{"compound": "YZr5N6", "space_group": "C2/m", "system": "(010) surface, 9.7 Å film", "method": "DFT-PBEsol", "workfunction [eV]": 2.85}
{"compound": "Sc5C", "space_group": "R-3m", "system": "P substituting for C, 1 in 4", "method": "optB86b-vdW", "remark": "doubtful: it includes the strain energy of another functional's geometry", "energy of substitution [eV]": -0.52}
{"compound": "OsK2CsO4", "space_group": "I-4m2, no. 119", "system": "(100) slab, thickness t = 16.0 Å", "method": "DFT-r2SCAN", "total magnetic moment per atom [μB per atom]": 0.12}
{"compound": "Sn4AgSb5", "space_group": "I4/mmm, no. 139", "system": "point defect Ge_Sn (site 2 of 2), substituted fraction x = 1/20", "method": "DFT-r2SCAN", "⟨dNN⟩ (dopant site, 6-fold coordination) [Å]": 2.922}
{"compound": "ZnSnBaSb2", "space_group": "Cc, no. 9", "method": "HISS", "electronic DOS in a window of about ±0.4 eV centered on the Fermi energy [states/eV per atom]": 0.080}
{"compound": "Ga2AlIn2As4Sb", "space_group": "Cm, no. 8", "method": "PET-OMat-S+D3(BJ) (machine-learned potential)", "atomic volume [Å3/atom]": 26.2}
{"compound": "chalcostibite CuSbS2", "space_group": "Pnma", "system": "Pd substituting for Cu, 1 in 8", "method": "DFT-r2SCAN", "energy of substitution [eV]": 0.95}
{"compound": "Zn2PdBa", "space_group": "Cmcm, no. 63", "system": "point defect Pt_Pd, substituted fraction x = 1/8", "method": "DFT-PBEsol", "electronic DOS in a window of about ±0.4 eV centered on the Fermi energy [states/eV per atom]": 0.476}
{"compound": "CuAgSr", "system": "(11-20)-oriented film, thickness: approx. 11 Å", "method": "DFT-HSE06", "workfunction [eV]": 3.01}
{"compound": "K3H2F", "space_group": "Immm", "system": "(100) surface, 9.7 Å film", "method": "HISS", "ionization potential [eV]": 4.45}
{"compound": "Sn4Ag3", "space_group": "C2/m, no. 12", "system": "(001) slab, thickness t = 16.6 Å", "method": "HSE12s", "theoretical energy gap [eV]": 0.00}
{"compound": "AgCuZnGeTe4", "space_group": "I-4", "method": "DFT-PBEsol", "bulk modulus K [GPa]": 52}
{"compound": "LiNbO3-type ULiO3", "system": "(11-20) slab, thickness t = 8.1 Å", "method": "DFT-PBEsol", "highest spin magnetic moment among all atomic sites [Bohr magnetons]": 0.869}
{"compound": "Hf2Co3Al", "space_group": "P63/mmc", "system": "(10-10) surface, 8.7 Å film", "method": "DFT-r2SCAN", "remark": "doubtful: the cells may be in different spin or electronic states, so their differences needn't come from the stated change", "total magnetic moment per atom [μB per atom]": 0.24}
{"compound": "SnTi3", "space_group": "Pm-3m, no. 221", "system": "point defect Nb_Sn, substituted fraction x = 1/8", "method": "SevenNet-0 (machine-learned potential)", "energy of substitution [eV]": 1.66}
{"compound": "PtS2", "space_group": "Fd-3m, no. 227", "system": "(001) slab, thickness t = 12.5 Å", "method": "DFT-PBEsol", "remark": "doubtful: the gap is so narrow that the bands may be crossed or inverted", "theoretical lowest direct bandgap [eV]": 0.151}
{"compound": "Hg4CdSe3Te2", "space_group": "C2, no. 5", "system": "point defect Bi_Se (site 1 of 3), substituted fraction x = 1/9", "method": "DFT-PBEsol", "energy of substitution [eV]": 1.33}
{"compound": "Na3CrSiCO7", "space_group": "P21/m", "method": "DFT-HSE06", "highest spin magnetic moment among all atomic sites [Bohr magnetons]": 2.373}
{"compound": "SnAsTe3", "space_group": "P21/m", "method": "HSEsol", "theoretical energy gap [eV]": 0.00}
{"compound": "TlK2SbCl6", "space_group": "R3, no. 146", "system": "neutral point defect V_K (site 1 of 2), 30 atoms per supercell", "method": "PBEsol+D3(BJ)", "remark": "doubtful: the moment doesn't fit the electron count, so bands are partly filled on this k-mesh", "total spin moment ms of the cell [Bohr magnetons]": 0.556, "highest spin magnetic moment among all atomic sites [Bohr magnetons]": 0.102}
{"compound": "YCa8", "space_group": "I4/mmm, no. 139", "method": "DFT-PBEsol", "electronic DOS in a window of about ±0.4 eV centered on the Fermi energy [states/eV per atom]": 1.424}
{"compound": "AuRh2Y5", "space_group": "Fmmm, no. 69", "system": "point defect In_Au, substituted fraction x = 1/4", "method": "DFT-HSE06", "energy of substitution [eV]": 0.45}
{"compound": "Pb4SSe2Te", "space_group": "P4/mmm", "system": "As substituting for S, 1 in 4", "method": "DFT-HSE06", "theoretical largest spacing between adjacent energy levels near the Fermi level [eV]": 0.384, "theoretical energy gap between occupied and unoccupied states [eV]": 0.000}
{"compound": "FeCo4Ni8", "space_group": "C2/m", "system": "(100) surface, 11.6 Å film", "method": "BEEF-vdW", "remark": "doubtful: it includes the strain energy of another functional's geometry", "specific surface energy [J/m^2]": 2.47}